First-principles data

HSE06 gives a vacancy on the Zn sublattice neighboring an Al atom occupying a Zn lattice site in wurtzite zinc monoxide (P6_3mc) (charge 0, spin 1/2, about C1 symmetry, nucleus: Zn with 4 O at 1.93 to 2.00 Å, 2.0 Å from the atom with the most spin) a ⁶⁷Zn quadrupolar coupling constant CQ of 17.8 MHz, an asymmetry parameter η of 0.44, a ∫(ρ↑ − ρ↓) dV over the atom's Voronoi cell of 0.004 electrons, a s-orbital spin population in the atom's PAW sphere of -0.005 electrons, an integrated p spin density inside the atomic PAW sphere of -0.007 electrons and a d-projected spin magnetization within the atom's PAW sphere of 0.015 electrons.

HSE06 gives a vacancy on the Zn sublattice neighboring a Mg atom occupying a Zn lattice site in monoclinic indium gallium zinc oxide (P2/m) (Ga and Zn ordered in rows, charge -1, spin 1/2, about C1 symmetry, nucleus: Zn with 4 O at 1.97 to 1.99 Å, 1.99 Å from the atom with the most spin) (remark: this charge is never the stable one) a ⁶⁷Zn quadrupolar coupling constant CQ of 10.6 MHz, an asymmetry parameter η of 0.22, a ∫(ρ↑ − ρ↓) dV over the atom's Voronoi cell of 0.001 electrons, a s-orbital spin population in the atom's PAW sphere of -0.004 electrons, an integrated p spin density inside the atomic PAW sphere of -0.006 electrons and a d-projected spin magnetization within the atom's PAW sphere of 0.010 electrons.